Within r2SCAN meta-GGA, Sc₂Pt intermetallic [Pnma, #62] is found to have a density of 7.76 g/cm³, an energy above competing phases of -57 meV/atom, a cohesive energy of 5.62 eV/atom and a states at Fermi level of 0.96 per eV per atom.
Within r2SCAN meta-GGA, B1 NdSb is found to have a density of 6.74 g/cm³, an energy above competing phases of -279 meV/atom and a states at Fermi level of 0.11 per eV per atom.
Within r2SCAN meta-GGA, Rh₇Pt₂ intermetallic [P-31m, #162] is found to have a density of 14.56 g/cm³, an energy above competing phases of 8 meV/atom, a cohesive energy of 5.51 eV/atom and a states at Fermi level of 1.50 per eV per atom.
Within r²SCAN+rVV10, lead titanium oxide (Pb₄TiO₆) [Cc, #9] is found to have a density of 8.01 g/cm³, an energy above competing phases of 118 meV/atom and a cohesive energy of 4.89 eV/atom.
Cu(AsF₆)F [Imma, #74] was studied in r²SCAN+U, where its density equals 3.59 g/cm³ and its energy above competing phases equals -16 meV/atom.
Within r2SCAN meta-GGA, barium titanium oxide (Ba₃Ti₃O₈) [C2/m, #12] is found to have a density of 5.80 g/cm³, an energy above competing phases of 29 meV/atom, a cohesive energy of 6.30 eV/atom and a states at Fermi level of 0.19 per eV per atom.
Hf3SiO8 [I-42m] was studied in r2SCAN meta-GGA, where its density equals 9.07 g/cm³, its energy above competing phases equals 58 meV/atom and its cohesive energy equals 7.44 eV/atom.
Within r2SCAN meta-GGA, Ti2VPd [Fm-3m] is found to have a density of 6.81 g/cm³, an energy above competing phases of 89 meV/atom, a cohesive energy of 4.80 eV/atom and a states at Fermi level of 0.90 per eV per atom.
La2Co2O3Te2 [I4/mmm] was studied in r2SCAN meta-GGA, where its density equals 6.76 g/cm³, its energy above competing phases equals 136 meV/atom and its cohesive energy equals 5.37 eV/atom.
La₄CS₃ [P2/c, #13] was studied in r²SCAN+rVV10, where its density equals 5.65 g/cm³, its energy above competing phases equals 4 meV/atom, its cohesive energy equals 6.15 eV/atom and its states at Fermi level equals 0.38 per eV per atom.
In2SiTe [I-42d] was studied in r2SCAN meta-GGA, where its density equals 5.01 g/cm³, its energy above competing phases equals 67 meV/atom and its cohesive energy equals 3.11 eV/atom.
ordered HgTe₀.₂Se₀.₈ [P3m1, #156] was studied in r²SCAN+rVV10, where its density equals 7.97 g/cm³, its energy above competing phases equals 34 meV/atom, its cohesive energy equals 1.90 eV/atom and its states at Fermi level equals 0.03 per eV per atom.
silver zinc gallium sulfide (AgZn₂GaS₄) [I-4, #82] was studied in r²SCAN+rVV10, where its density equals 4.48 g/cm³, its energy above competing phases equals 22 meV/atom and its cohesive energy equals 3.51 eV/atom.
orthorhombic CaZrO₃ [Pnma, #62] was studied in r2SCAN meta-GGA, where its density equals 4.62 g/cm³, its energy above competing phases equals -20 meV/atom and its cohesive energy equals 6.85 eV/atom. Experimentally, CaZrO3 (Pnma) has a density of 4.621 g/cm³ (perovskite type, X-ray cell volume).
Cs₂K₅O₂Br₃ [I4/mmm, #139] was studied in r²SCAN+rVV10, where its density equals 3.23 g/cm³, its energy above competing phases equals 0 meV/atom and its cohesive energy equals 2.99 eV/atom.
Ba3WN4 [Pbca] was studied in r2SCAN meta-GGA, where its density equals 6.24 g/cm³, its energy above competing phases equals -193 meV/atom and its cohesive energy equals 5.29 eV/atom.